According to HISS, O_i in the interfacial region of HfO₂ on Ge(001) (7.2 Å into the Ge from interface 2, the lower (001) face of Ge against HfO2, bonded to 2 Ge at charge 0) (remark: one site in one model; shallow levels aren't counted) has a thermodynamically stable charge state across the entire band gap of Ge of 0.00 e.

At the DFT-r2SCAN level, a regular Ge-Ge bond site in the near-interface region of Ge(001) with a nitrided GeO₂ dielectric (1.1 Å into the Ge from interface 2) (remark: one site in one model; shallow levels aren't counted) shows a thermodynamically stable charge state across the entire band gap of Ge of 0.00 e.

According to DFT-r2SCAN, a V_O–H complex near the Ge(001)/Al₂O₃ interface (0.4 Å into the amorphous Al2O3 from interface 1, the upper (001) face of Ge against Al2O3) (remark: one site in one model; shallow levels aren't counted; includes a wider rearrangement of the stack) has a thermodynamically stable charge state across the entire band gap of Ge of 1 e.